DFT results

sigma-5 (310)[001] symmetric tilt grain boundary in fcc Cu with Ru impurity, most stable site, one solute atom per 0.81 nm²; r²SCAN; shortest Ru-Cu distance from the solute 2.62 angstrom; Bader charge of solute Ru -0.04 e; Hirshfeld magnetic moment of the Ru solute 1.20 μB; Voronoi volume of the Ru solute 14.3 Å3
Ru at the coincidence interface of Cu(111) with O-terminated α-quartz SiO2(0001), most stable site, one solute atom per 0.66 nm², matched at 4:1 surface cells, rotated by 0°, SiO2 strained by 2.8% and 2.8%; r²SCAN (remark: an idealized interface, with no sites tried inside the SiO2); shortest Ru-Cu distance from the solute 2.47 angstrom; Bader charge of solute Ru -0.22 e; Hirshfeld magnetic moment of the Ru solute 0.00 μB; Voronoi volume of the Ru solute 11.6 Å3